Computed values

B₂BaO₆Si [#148] by r²SCAN (remark: doubtful: two programs disagree under PBEsol) => average electron effective mass 1.09 m₀
AuC₂Cs [#131] by r²SCAN-L => average electron effective mass 0.38 m₀
Be2Zn3Se3TeS [Cm] by GGA-PBEsol => average electron effective mass 0.16 m₀
Ba₂O₆PbTi [#225] by LDA => average electron effective mass 0.38 m₀
MgO₄Y₂ [#74] by HSE => average electron effective mass 0.42 m₀
LaMg₂P₃Zn [#194] by GGA-PBEsol => average electron effective mass 0.44 m₀
Al₄AsPSb₂ [#160] by AK13 => average electron effective mass 0.32 m₀
BeHg₂Te₅Zn₂ [#160] by r²SCAN+D3(BJ)-ATM => average electron effective mass 0.07 m₀
CaMgS2O8 [P-3m1] by GGA-PBEsol => average electron effective mass 0.65 m₀
BiSbNb2O8 [Cm] by LDA => average electron effective mass 0.73 m₀
N₄O₂TiZr₃ [#38] by LDA (remark: doubtful) => average electron effective mass 0.31 m₀
BaLi₂Se₂ [#139] by rSCAN (remark: doubtful) => average electron effective mass 0.50 m₀